Q: What does r2SCAN + SOC give for Mg3NP (No. 127)?
A: The undoped electrical conductivity over relaxation time at 900 K is 3.3e-05 ×10¹⁸ per Ω m s.

Q: What does r2SCAN + SOC give for the yttrium copper zinc arsenide YCuZnAs2 (No. 156) (remark: The undoped crystal's own electrons and holes change the coefficient by 10 μV/K or more up to 10¹⁸ per cm³ at 300 K, up to 10¹⁹ at 600 K and up to 10²⁰ at 900 K, and the second set's often at heavier doping and lower temperature too. Those values hang on the gap, and on giving electrons and holes the same relaxation time. r2SCAN usually makes a gap too narrow. HSE06 gives these bands a gap of 0.37 eV)?
A: The undoped electrical conductivity over relaxation time at room temperature is 0.13 ×10¹⁸ per Ω m s, the undoped electrical conductivity over relaxation time at 600 K is 1.3 ×10¹⁸ per Ω m s and the undoped electrical conductivity over relaxation time at 900 K is 4.1 ×10¹⁸ per Ω m s.

Task: estimate the HSE06 + SOC result for FeSi-type RuSi (P213).
Answer: undoped electrical conductivity over relaxation time at 600 K 0.065 ×10¹⁸ per Ω m s and undoped electrical conductivity over relaxation time at 900 K 0.82 ×10¹⁸ per Ω m s

Task: estimate the r2SCAN + SOC result for the calcium silver fluoride CaAg2F8 (No. 97).
Answer: undoped electrical conductivity over relaxation time along the a axis at 900 K 0.00019 ×10¹⁸ per Ω m s and c-axis electrical conductivity per relaxation time σ/τ of the undoped material at 900 K 0.00023 ×10¹⁸ per Ω m s

Q: What does r2SCAN + SOC give for the praseodymium palladium phosphide PrPdP (No. 194) (remark: The undoped crystal's own electrons and holes change the coefficient by 10 μV/K or more up to 10²¹ per cm³ at 300 K, up to 10²¹ at 600 K and up to 10²¹ at 900 K, and the second set's often at heavier doping and lower temperature too. Those values, of which some even have their sign reversed, hang on the overlap, and on giving electrons and holes the same relaxation time. r2SCAN can close a real gap. In the DFT code and without spin-orbit coupling, HSE06 gives these bands no gap)?
A: The undoped electrical conductivity over relaxation time at room temperature is 150 ×10¹⁸ per Ω m s, the undoped electrical conductivity over relaxation time at 600 K is 150 ×10¹⁸ per Ω m s and the undoped electrical conductivity over relaxation time at 900 K is 150 ×10¹⁸ per Ω m s.

Task: estimate the r2SCAN + SOC result for AgOTeY (No. 129).
Answer: undoped electrical conductivity over relaxation time along the a axis at 900 K 0.00060 ×10¹⁸ per Ω m s and c-axis electrical conductivity per relaxation time σ/τ of the undoped material at 900 K 0.00038 ×10¹⁸ per Ω m s

Task: estimate the HSE06 + SOC result for MgB4 (Pnma).
Answer: undoped electrical conductivity over relaxation time along the a axis at 600 K 0.016 ×10¹⁸ per Ω m s, undoped electrical conductivity over relaxation time along the a axis at 900 K 0.23 ×10¹⁸ per Ω m s, undoped conductivity σ along lattice vector b divided by scattering time τ at 600 K 0.013 ×10¹⁸ per Ω m s, undoped conductivity σ along lattice vector b divided by scattering time τ at 900 K 0.20 ×10¹⁸ per Ω m s, c-axis electrical conductivity per relaxation time σ/τ of the undoped material at 600 K 0.0076 ×10¹⁸ per Ω m s and c-axis electrical conductivity per relaxation time σ/τ of the undoped material at 900 K 0.11 ×10¹⁸ per Ω m s

Task: estimate the HSE06 + SOC result for the silver indium aluminum telluride Ag2InAlTe4 (No. 82).
Answer: undoped electrical conductivity over relaxation time at 900 K 0.0011 ×10¹⁸ per Ω m s

Q: What does HSE06 + SOC give for ordered Hg0.5Cd0.5Te (No. 8)?
A: The undoped electrical conductivity over relaxation time at room temperature is 0.00016 ×10¹⁸ per Ω m s, the undoped electrical conductivity over relaxation time at 600 K is 0.035 ×10¹⁸ per Ω m s and the undoped electrical conductivity over relaxation time at 900 K is 0.25 ×10¹⁸ per Ω m s.

Q: What does r2SCAN + SOC give for AsCdP (No. 24) (remark: The undoped crystal's own electrons and holes change the coefficient by 10 μV/K or more up to 10¹⁸ per cm³ at 900 K, and the second set's often at heavier doping and lower temperature too. Those values hang on the gap, and on giving electrons and holes the same relaxation time. r2SCAN usually makes a gap too narrow. HSE06 gives these bands a gap of 1.16 eV)?
A: The undoped electrical conductivity over relaxation time along the a axis at 600 K is 0.0038 ×10¹⁸ per Ω m s, the undoped electrical conductivity over relaxation time along the a axis at 900 K is 0.10 ×10¹⁸ per Ω m s, the undoped conductivity σ along lattice vector b divided by scattering time τ at 600 K is 0.00089 ×10¹⁸ per Ω m s, the undoped conductivity σ along lattice vector b divided by scattering time τ at 900 K is 0.027 ×10¹⁸ per Ω m s, the c-axis electrical conductivity per relaxation time σ/τ of the undoped material at 600 K is 0.0013 ×10¹⁸ per Ω m s and the c-axis electrical conductivity per relaxation time σ/τ of the undoped material at 900 K is 0.040 ×10¹⁸ per Ω m s.

Q: What does HSE06 + SOC give for the tin oxide Sn3O4 (No. 55)?
A: The undoped electrical conductivity over relaxation time at 900 K is 0.00027 ×10¹⁸ per Ω m s.

Task: estimate the HSE06 + SOC result for AgInSTe (No. 9).
Answer: undoped electrical conductivity over relaxation time at 600 K 7.3e-05 ×10¹⁸ per Ω m s and undoped electrical conductivity over relaxation time at 900 K 0.0053 ×10¹⁸ per Ω m s

Q: What does HSE06 + SOC give for BiFS2Sr (No. 129)?
A: The undoped electrical conductivity over relaxation time at 600 K is 0.024 ×10¹⁸ per Ω m s and the undoped electrical conductivity over relaxation time at 900 K is 0.33 ×10¹⁸ per Ω m s.

Task: estimate the r2SCAN + SOC result for the thallium zirconium sulfide Tl2ZrS3 (No. 11) (remark: The undoped crystal's own electrons and holes change the coefficient by 10 μV/K or more up to 10¹⁸ per cm³ at 900 K, and the second set's often at heavier doping and lower temperature too. Those values hang on the gap, and on giving electrons and holes the same relaxation time. r2SCAN usually makes a gap too narrow. HSE06 gives these bands a gap of 1.31 eV).
Answer: undoped electrical conductivity over relaxation time at 600 K 0.00044 ×10¹⁸ per Ω m s and undoped electrical conductivity over relaxation time at 900 K 0.020 ×10¹⁸ per Ω m s

Q: What does r2SCAN + SOC give for AsSSe (No. 4) (remark: The undoped crystal's own electrons and holes change the coefficient by 10 μV/K or more up to 10¹⁸ per cm³ at 900 K, and the second set's often at heavier doping and lower temperature too. Those values hang on the gap, and on giving electrons and holes the same relaxation time. r2SCAN usually makes a gap too narrow. HSE06 gives these bands a gap of 1.90 eV)?
A: The intrinsic conductivity per unit relaxation time (σ/τ) along the best-conducting principal axis at T = 900 K is 0.0047 ×10¹⁸ per Ω m s, the undoped electrical conductivity normalised by relaxation time τ (second principal axis, 900 K) is 0.0020 ×10¹⁸ per Ω m s and the lowest principal conductivity over scattering time at 900 K without doping is 0.0015 ×10¹⁸ per Ω m s.

Q: What does HSE06 + SOC give for lautite (AsCuS)?
A: The undoped electrical conductivity over relaxation time along the a axis at room temperature is 1.2e-05 ×10¹⁸ per Ω m s, the undoped electrical conductivity over relaxation time along the a axis at 600 K is 0.0097 ×10¹⁸ per Ω m s, the undoped electrical conductivity over relaxation time along the a axis at 900 K is 0.13 ×10¹⁸ per Ω m s, the undoped conductivity σ along lattice vector b divided by scattering time τ at room temperature is 5.7e-05 ×10¹⁸ per Ω m s, the undoped conductivity σ along lattice vector b divided by scattering time τ at 600 K is 0.045 ×10¹⁸ per Ω m s and the undoped conductivity σ along lattice vector b divided by scattering time τ at 900 K is 0.58 ×10¹⁸ per Ω m s.